PBEsol predicts that a neutral missing germanium atom (v_{Ge}) (site 7 of 7) in CGe7 in P3m1, trigonal (32-atom supercell) has a density of states within about 0.4 eV of the Fermi level of 0.240 states/eV per atom.
MACE-MPA-0 (machine-learned potential) predicts that BaLa2ZrO6 in P21/c has a lowest optical phonon at the zone centre (negative if imaginary) of -53.12 cm⁻¹.
AM05 predicts that CrFeTe2 in Imm2, orthorhombic (remark: doubtful: it includes the strain energy of another functional's geometry) has an energy of formation of 0.18 eV/atom.
PBEsol predicts that a ruthenium atom occupying an iron lattice site (Ru_{Fe}) in filled skutterudite Fe4LaP12 (x_Ru = 25%) has a density of states within about 0.4 eV of the Fermi level of 0.251 states/eV per atom.
rev-vdW-DF2 predicts that neutral antisite selenium on the tungsten sublattice (Se_{W}) in MoSeTe3W in P3m1, trigonal (24-atom supercell) has a mean outward shift of the defect site's first shell of neighbours of 0.275 Å and a largest shift of a host atom of 0.487 Å.
HSE06 gives the (001) surface of InI in Cmcm (11.7 Å film) an electron affinity of 3.42 eV.
rev-vdW-DF2 gives GeSb2Se4 in R3m (remark: doubtful: the gap is so narrow that the bands may be inverted) a mean electron mass of 0.17 m_e.
rev-vdW-DF2 gives Ge4S2TeSe in Pc a density of 4.936 g/cm³, a mean distance to the nearest neighbour of 2.527 Å, a lattice constant a of 5.910 Å, a lattice constant b of 10.94 Å, a lattice constant c of 5.903 Å and a β of the conventional cell of 98.16 °.
PET-OMat-S (machine-learned potential) gives Al3AsGaIn2Sb5 in Cm, monoclinic a longitudinal speed of sound in a polycrystal of 4.075 km/s, a transverse speed of sound in a polycrystal of 2.299 km/s and an elastic Debye temperature of 242.4 K.
vdW-DF-C09 gives 1T-CoTe2 a density of states within about 0.2 eV of the Fermi level of 0.565 states/eV per atom and a mean Fermi velocity of 5.149 10⁵ m/s.
r²SCAN+rVV10 predicts that a lithium atom occupying a germanium lattice site (Li_{Ge}) in C4GeSi3 in P-43m, cubic (substitution level 1/4) has a calculated widest gap near the Fermi level of 0.947 eV and a calculated gap between filled and empty levels of 0.506 eV.
MACE-MPA-0 (machine-learned potential) predicts that PbS2Ta in P63/mmc, hexagonal has a volume of 22.3 Å³/atom.
r²SCAN gives the wurtzite AsGa (10-10) surface (film 13.7 angstroms in thickness) an ionization energy of 5.09 eV. Measurements on AsGa (F-43m) find an ionisation energy of 5.47 eV (vacuum-cleaved surface).
PBE gives the (11-20) surface of Ba2ScCAs in P-6m2 (6.3 Å film) a surface energy of 0.29 J/m2.
r²SCAN+D4 predicts that ZnCdSe2 in P-4m2 has a volume of 24.1 Å³/atom.
LDA predicts that MgO2Pb in P4mm, tetragonal (remark: doubtful: it includes the strain energy of another functional's geometry) has an energy of formation of -1.92 eV/atom.
rev-vdW-DF2 gives a nanosheet of Ga2Se2Te in R-3m, rhombohedral (number of layers: 2) a mean distance to the nearest neighbour of 2.613 Å, a height between the outermost atoms of 16.09 Å and a mean spacing of the layers of 9.525 Å.
PET-OMat-S (machine-learned potential) predicts that Al4AuCu in Cmme, orthorhombic has a volume of 16.4 Å³/atom.
SevenNet-l3i5 (machine-learned potential) gives NiIn2 in I4/mcm an energy of formation of -0.16 eV/atom.
r²SCAN+rVV10 predicts that a nanosheet of AsI6Sb in R3, rhombohedral (1-layer slab) (remark: doubtful: it includes the strain energy of another functional's geometry) has an energy of formation of -0.50 eV/atom.
HSE06 gives a nanosheet of BiSbTe3 in R3m, rhombohedral (number of layers: 2) a calculated band gap of 0.70 eV.
PBEsol predicts that a neutral O interstitial in Ge3SSeTe in Cm (24-atom cell, from the pure elements) has a defect formation energy of -0.51 eV.
PBE gives the HfTa (11-20) surface in R-3m, rhombohedral (film 7.6 angstroms in thickness) (remark: doubtful: it includes the strain energy of another functional's geometry) a surface energy of 2.12 J/m2.
PBEsol predicts that AsCaSY in P4/mmm, tetragonal has a lowest optical phonon at the zone centre (negative if imaginary) of 107.3 cm⁻¹.